Crystal & Space group & Case & Theory & Result \\
\hline
ordered Hf0.8Zr0.2Se1.8Te0.2 & P3m1 & neutral copper interstitial defect (Cu(i)), calculated in a cell of 45 atoms & PBE+D3(BJ) & maximum displacement of a host atom from its unrelaxed position 0.085 Å \\
In3AlN4 & Pm & neutral In vacancy (site 2 of 3), 32-atom cell, from the pure elements & PBE & defect formation enthalpy ΔHf 5.9 eV \\
SnSi2Ge3 & P3m1 & (11-20) facet, H-passivated thin film, t = 8.1 Å & PBE & E_vac − E_VBM 4.5 eV \\
ZnMnNa2Sb2 & P-4m2 & neutral sodium vacancy (VNa), 24-site supercell, all Δμ = 0 relative to the elemental phases & PET-OMat-S (machine-learned potential) & defect formation enthalpy ΔHf 0.9 eV \\